{"compound": "CuIn3", "space_group": "P21/m", "system": "(110) surface, 7.1 Å film", "method": "r²SCAN", "electron work function [eV]": 4.0}